## N on O's site near the interface of SiO2 on the polar faces of 4H-SiC, 0.9 Å into the amorphous SiO2 from interface 1, the Si face, (0001), of 4H-SiC against SiO2, at a site bonded to 2 Si
DFT-r2SCAN results
remark: one site in one model; the same calculation in HSE06 missed its lab check
E(0/-1) − E_V in terms of the 4H-SiC valence band edge: 0.70 eV

## the gas-phase protolysis WH2Cp2 + HBr → WHCp2Br + H2
PBE0-D3(BJ)//ωB97X-D3(BJ) results
remark: the same calculation in ωB97M-V missed its lab check on transition metals' reaction enthalpies
H(products) − H(reactants) at 298 K: -67.4 kJ/mol

## V_O with added H near the a-HfO₂/a-SiO₂ interface, distance from interface 1 into the amorphous HfO₂: 2.0 Å
DFT-HSE06 results
remark: one site in one model; includes a wider rearrangement of the stack; not checked against measurements
binding energy of H relative to interstitial H at 3.8 Å into the amorphous HfO₂, positive for bound, E_F at the a-HfO₂ CBM: -0.24 eV

## wurtzite AlN (P6₃mc, #186), zirconium-on-aluminum substitution complexed with a germanium-on-aluminum substitution, charge +1, spin 1/2, about Cs symmetry, nucleus: Al with 4 N at 1.87 to 1.92 Å, 2.94 Å from the atom with the most spin, mean of 2 alike
r2SCAN on HSE06 geometries results
remark: this charge is never the stable one; the isotropic part lacks core polarization
isotropic component of the aluminum-27 hyperfine interaction: 8.74 MHz
axial part b of the aluminum-27 hyperfine interaction (A∥ = A_iso + 2b): -0.45 MHz

## second intermediate in the aqueous cleavage of the Si-O bond of Si(OSiH3)2(O⁻)-OSiH3 (a cluster model of SiO2 in an alkali) by acid hydrolysis with H3O⁺, 3 further explicit waters, etchant at 1 mol/L, associative path; at this point: adduct
B3LYP-D4/C-PCM results
r(Si–O_leaving): 1.814 Å

## gas-phase dissociation W(vtms)(CO)4 → W(CO)4 + SiMe3(vinyl), vtms: vinyltrimethylsilane
ωB97M-V//ωB97X-D3(BJ) results
remark: not checked against measurements
bond dissociation energy D_0: 2.11 eV

## amorphous In-Ga-Zn-O (In:Ga:Zn = 5:1:6), O atom (neighbours Zn at 1.94 Å (which has 3 O), Zn at 1.98 Å (4 O), Zn at 1.98 Å (4 O), In at 2.16 Å (5 O); 3.17 Å from the defect) at an O vacancy (charge +2; the missing O was bonded to 1 In and 2 Zn; nearest metals In at 2.2 Å, Zn at 2.7 Å, Zn at 2.8 Å, Zn at 2.8 Å and Zn at 3.0 Å)
LAK ΔSCF on r2SCAN geometries results
remark: not checked against measurements; a learned potential made the glass; includes a lasting rearrangement of the glass; without the cell's charged background, about 0.2 eV higher per unit of positive charge
oxygen 1s core-level binding energy minus its mean value in the film without defects: 0.51 eV

## cyclo[CCHCH₂CH₂CHCHCHCH]* → cyclo[CCHCH₂CHCHCHCHCH]* + H* on Al/Cu-terminated θ-CuAl₂(101)
r2SCAN+rVV10//rev-vdW-DF2 results
remark: not checked against measurements
surface reaction energy ΔE, each adsorbate in its own cell: 0.06 eV

## RhAl (Pm-3m), neutral Rh vacancy
optB86b-vdW on r2SCAN geometries results
remark: not checked against measurements
E_f (bulk Rh reference): 1.85 eV

## Ta (Im-3m, #229), Cu_Ta at the 71° mixed 1/2⟨111⟩ dislocation, b = 1/2⟨111⟩, ξ ∥ ⟨111⟩, (110) glide plane, defect repeated periodically every 8.5 Å along the line
DFT-PBEsol results
remark: the same calculation in r2SCAN missed its lab check
dislocation binding energy E_b (E_b > 0 means attraction): 0.82 eV

## SiC (P6₃mc, #186), interstitial carbon at an a-type threading edge dislocation (TED), 4H, Burgers vector b = 1/3⟨11-20⟩, dislocation line ∥ [0001], (1-100) glide plane, most stable core found, one defect every 10.1 Å along the dislocation
HSE06 on r2SCAN geometries results
remark: the same calculation in r2SCAN missed its lab check in Si; may not be converged with the cell's size; a better reconstructed core would probably bind less; may include the metastable core's own relaxation
E_b to the dislocation (E_b > 0 attractive), E_F − E_VBM = 0.97 eV: 8.24 eV
E_b to the dislocation (E_b > 0 attractive), E_F − E_VBM = 1.89 eV: 8.64 eV

## bond-breaking step that turns adsorbed RuO₃ into adsorbed RuO₂ plus oxygen adatom on Al/Ru-terminated RuAl(110)
harmonic transition-state theory on rev-vdW-DF2 results
remark: this method missed its lab check on barriers; the barrier may be far too high, as the top wasn't joined to the reactant; no saddle, as the path falls straight to the products
log10 k_fwd (s⁻¹) at 200 °C: 8.4
log10 k_fwd (s⁻¹) at 300 °C: 9.1
log10 k_fwd (s⁻¹) at 400 °C: 9.6
log₁₀(k_−1/s⁻¹), reverse step, per site with θ = 1 for each reacting adsorbate, T = 300 °C: 3.8
log10 of the reactive sticking coefficient at 300 °C: 0.0

## a shorted capacitor of tetragonal (P4mm) PbZr0.5Ti0.5O3 (001) between LaO-ended LaNiO3(001) electrodes, 17 cation planes thick, ending in (Zr,Ti)O2, ordered alloy, cubic perovskite LaNiO3 strained to fit the film, abrupt single-domain model, planes counted from the interface that the polarization points away from
r2SCAN+rVV10 results
remark: not checked against measurements; the electrode is strained by up to 5.1%
out-of-plane polar cation–anion displacement in cation layer 7: 0.29 Å
out-of-plane polar cation–anion displacement in cation layer 8: 0.38 Å
out-of-plane polar cation–anion displacement in cation layer 9: 0.28 Å
out-of-plane polar cation–anion displacement in cation layer 10: 0.38 Å
out-of-plane polar cation–anion displacement in cation layer 11: 0.29 Å
out-of-plane polar cation–anion displacement in cation layer 12: 0.38 Å

## diamond cubic Si (Fd-3m), Au on Si's site next to Bi on Si's site, charge +1, spin 3/2, about C3v symmetry, nucleus: Si with 3 Si at 2.34 Å and 1 Bi at 2.62 Å, 4.41 Å from the atom with the most spin, mean of 3 alike
DFT-HSE06 results
remark: the ground state is unsure; the isotropic part lacks core polarization
smallest-magnitude principal value of the ²⁹Si hyperfine tensor: 1.28 MHz
intermediate-magnitude principal value of the ²⁹Si hyperfine tensor: 1.38 MHz
²⁹Si A-tensor eigenvalue of greatest magnitude: -5.95 MHz

## a single Mg adatom at a B step (with a triangular microfacet) of Hf(0001)
RPBE results
remark: the same calculation in r2SCAN+rVV10 missed its lab check on barriers; the program warned about an electronic state
energy barrier for hops parallel to the step, at its lower edge: 0.284 eV
E_a for step descent by hopping (initial state at the upper step edge): 0.708 eV
ES barrier for descent by hopping, E_saddle(step) − E_saddle(terrace): 0.614 eV

## N on O's site near the interface of amorphous Al2O3 on β-Ga2O3(-201), at a depth of 3.3 Å inside the β-Ga₂O₃, measured from interface 1
TASK results
remark: one site in one model; a metastable level in HSE06; the same calculation in HSE06 missed its lab check
(+3/+2) trap energy level above the β-Ga₂O₃ valence band (E_T − E_V): 0.22 eV
(+2/+1) trap energy level above the β-Ga₂O₃ valence band (E_T − E_V): 1.37 eV
(+1/0) trap energy level above the β-Ga₂O₃ valence band (E_T − E_V): 0.08 eV

## amorphous In-Ga-Zn-O (In:Ga:Zn = 1:1:2), Zn atom (bonded to 4 O; 3.23 Å from the defect) at an O vacancy (charge +2; the missing O was bonded to 2 In and 2 Zn; nearest metals Zn at 2.3 Å, In at 2.3 Å, In at 2.3 Å, Zn at 2.8 Å and Zn at 3.2 Å)
LAK on r2SCAN geometries results
remark: such values missed their lab check; a learned potential made the glass; the sign means little, as η is near 1
C_Q(⁶⁷Zn): 23.3 MHz

## SnO₂ (P42/mnm) doped on the Sn site at an atomic ratio As/(As + Sn) = 2.08% (5.7×10²⁰ cm⁻³), regularly spaced neutral dopants, constrained to the pristine r2SCAN cell, no SO coupling
DFT-r2SCAN results
remark: not checked against measurements
Fermi velocity relative to that of the undoped band, corrected for supercell zone folding: 0.96
spectral weight of the unfolded band at the Fermi surface: 82 %
proportion of the band's wavefunction weight on As sites at E = E_F: 7.4 %
projection of the pristine host band onto the atom the dopant replaces, at the Fermi surface: 1.1 %

## aqueous Ti-O scission with HF as the etching species (Ti(OH)₃-OTi(OH)₃ cluster for TiO₂), 3 additional explicit H₂O, etchant at 1 mol L⁻¹, path starting with binding of the new group at the metal center
LC-ωPBE-D3(BJ)/SMD//B3LYP-D4 results
remark: this method missed its lab check; includes the metal's uptake of water; the metal may hold too few waters; forms with a further bridge, which can be much lower, were left out
relative Gibbs energy of the pre-reactive complex (25 °C, separated reactants as zero): -2.9 kJ/mol
Gibbs free energy difference ΔG at 25 °C of transition state 1 (Ti-F formation accompanied by H transfer) with respect to the sum of the isolated reactants: 12.5 kJ/mol
ΔG(INT) relative to isolated reactants (bond unbroken, new metal-bound group other than H₂O, T = 25 °C): -33.4 kJ/mol
ΔG of TS2 vs. separated reactants (Ti–O cleavage, 25 °C): 3.9 kJ/mol
Gibbs free energy of the product complex relative to the separated reactants at 25 °C: 0.3 kJ/mol

## amorphous In-Ga-O with In:Ga = 2:1, O atom (bonded to 3 In and 1 Ga; 3.72 Å from the defect) at an O vacancy holding one H (charge +1; as H on metal; the missing O was bonded to 4 In; nearest metals In at 2.2 Å, In at 2.2 Å, In at 2.4 Å, In at 2.6 Å and In at 3.6 Å)
DFT-r2SCAN results
remark: such values missed their lab check; a learned potential made the glass
oxygen-17 quadrupolar coupling C_Q: -1.37 MHz
η (EFG): 0.62

## Ga₂O₃ in the amorphous phase, Ga atom (bonded to 4 O; 2.84 Å from the defect) at an O vacancy (charge +2; the missing O was bonded to 3 Ga; nearest metals Ga at 2.4 Å, Ga at 2.7 Å, Ga at 2.8 Å, Ga at 3.0 Å and Ga at 3.0 Å)
LAK on r2SCAN geometries results
remark: such values missed their lab check; a learned potential made the glass
quadrupole interaction constant C_Q of the ⁷¹Ga nucleus: 22.3 MHz

## InF₃(01-12) facet, ligand transfer F* + B(CH3)3 → CH3* + BF(CH3)2, which hands CH3 to a top In atom (originally bonded to 6 F), 1.17 nm² slab cell
rev-vdW-DF2//r2SCAN+rVV10 results
remark: not checked against measurements
reactant adsorption energy before reaction (negative means binding): -0.34 eV
energy change of reaction, separated reactants to products after desorption: -0.23 eV
reaction energy before product desorption, relative to the separated reactants: -0.81 eV
desorption energy (E_des) of the gas-phase product: 0.58 eV

## ZrHfO₄ (Pc, #7), nitrogen-on-oxygen substitution complexed with a gallium-on-hafnium substitution, polar orthorhombic phase, Hf and Zr in alternate (001) planes, charge -1, spin 1/2, on the O site with 2 Hf and 1 Zr at a mean 2.11 Å, about C1 symmetry, nucleus: N with 1 Ga at 1.95 Å, 1 Hf at 2.22 Å and 1 Zr at 2.25 Å, part of the defect and with the most spin
r2SCAN on HSE06 geometries results
remark: this charge is never the stable one
¹⁴N nuclear quadrupole coupling constant: 5.22 MHz
net unpaired spin inside the atomic Voronoi polyhedron: 0.862 electrons

## silicon nitride wet-etch step in which aqueous HF with H₃PO₄ breaks the Si-N bond of the model cluster Si(NH₂)(OH)₂-NH₂, associative route in 1 M pre-associated etchant with 3 extra explicit solvent waters
ωB97M-V/SMD//B3LYP-D4 results
remark: this method missed its lab check; the change with temperature is unreliable; ωB97M-V's Si-N barriers are far below those from measured etch rates
Gibbs energy of activation at 80 °C taken as the largest increase from the reactants or any preceding minimum: 61.9 kJ/mol
lg(k/s⁻¹) per bond from Eyring theory at 80 °C and c(preassociated etchant) = 1 mol/L: 3.7
Gibbs energy of activation at 160 °C taken as the largest increase from the reactants or any preceding minimum: 60.9 kJ/mol
lg(k/s⁻¹) per bond from Eyring theory at 160 °C and c(preassociated etchant) = 1 mol/L: 5.6